{"formula": "Ce3SbAs2", "sg": "Immm, #71", "xc": "r2SCAN+rVV10", "heat of formation [eV atom⁻¹]": -1.57}
{"formula": "Be4IrV", "sg": "F-43m, #216", "case": "(311) surface", "xc": "DFT-r2SCAN", "surface energy per unit area [J m-2]": 2.78}
{"formula": "AlGa3N4", "sg": "Cm, #8", "xc": "DFT-r2SCAN", "ε_inf": 5.08, "lowest Γ-point optical vibrational wavenumber [cm⁻¹]": 152, "maximum phonon frequency ω_max at Γ (with NAC) [cm⁻¹]": 794}
{"formula": "Zr5Sn3N", "sg": "P63/mcm", "xc": "DFT-r2SCAN", "minimum over directions of the r2SCAN phonon-limited resistivity ρ at room temperature [μΩ·cm]": 52.10, "ρ_max/ρ_min over crystal directions in r2SCAN": 2.08, "phonon-limited electrical resistivity at 77 K from the Ziman formula [μΩ·cm]": 12.87, "r2SCAN phonon-limited TCR at room temperature [% per K]": 0.366, "Drude relaxation time at room temperature (r2SCAN) [fs]": 9.9, "unscreened plasma frequency ωp from the r²SCAN functional [eV]": 2.50}
{"formula": "Mg2FeTa2O8", "sg": "C2/c", "xc": "r2SCAN+U", "elastic shear modulus [GPa]": 65, "E-modulus [GPa]": 171}
{"formula": "stannite CdCu2SiTe4", "case": "temperature: 300, mass of: Cd, mass: 65.4", "xc": "Boltzmann equation in r2SCAN, with Cd's mass set to 65.4", "Tr(κph)/3 at room temperature from the phonon Boltzmann equation at the r2SCAN level, with one atomic species assigned a different mass [W/(m K)]": 5.53, "maximum directional κL at room temperature from the r2SCAN phonon Boltzmann transport equation with one element's mass modified [W/(m K)]": 6.03, "lowest directional κL at room temperature (r2SCAN, phonon BTE, mass of one element altered) [W/(m K)]": 4.51, "r2SCAN-BTE phonon thermal conductivity anisotropy factor (highest/lowest direction) at room temperature after changing the atomic mass of one element": 1.34, "orientationally averaged lattice thermal conductivity κl at room temperature with monoisotopic elements and mass substitution on one species (Peierls–Boltzmann equation, r2SCAN) [W/(m K)]": 5.61, "average phonon linewidth-to-frequency ratio at room temperature from the r2SCAN Boltzmann transport equation with the mass of one element modified [%]": 1.37}
{"formula": "Y3BiSe2", "sg": "P-3m1", "xc": "DFT-r2SCAN", "phonon-limited electrical resistivity at room temperature in the lowest-resistivity direction [μΩ·cm]": 50.29}
{"formula": "GaCo5Mn4", "sg": "P4/mmm, #123", "xc": "DFT-r2SCAN", "net magnetic moment μ [μB per atom]": 0.00}